At the MACE-MPA-0 (machine-learned potential) level, Al₂ZnSe₂Te₂ (No. 5) shows an E_f of -0.66 eV per atom.
At the rigid-ion Morse (force field) level, zinc zirconate (No. 12) shows a GH of 77.54 GPa and an E_Hill of 201.1 GPa.